Computed values

formula, symmetry, case, theory, calculated band-gap energy [eV]
Fe3GaAl2, P4/mmm, "(001) biaxial strain, ε = -1.2%", AM05, 0.0